With MACE-MPA-0 (machine-learned potential), we obtain for tetragonal Sr₂CaAl (space group No. 99) a shear modulus (VRH average) of 13.79 GPa, a polycrystalline Young's modulus (Hill) of 33.82 GPa, a c11 of 41.07 GPa, a c12 of 7.68 GPa, a c13 of 14.88 GPa and a c33 of 28.78 GPa.